Computed values

r2SCAN meta-GGA predicts that MnAu12Al6 intermetallic (R-3) has a Mn 3d orbital occupancy per atom of 5.4, a mean energy of the filled manganese 3d states measured from the Fermi level of -3.67 eV, an Au 5d orbital occupancy per atom of 9.7, a mean energy of the filled gold 5d states measured from the Fermi level of -5.09 eV, an Al 3p orbital occupancy per atom of 2.4 and a mean energy of the filled aluminum 3p states measured from the Fermi level of -4.20 eV.

r2SCAN+rVV10 gives C9H11ClN4 (P-1) a Cl 3p orbital occupancy per atom of 5.0 and a DOS-weighted average of E − E_VBM over occupied Cl 3p states of -3.47 eV.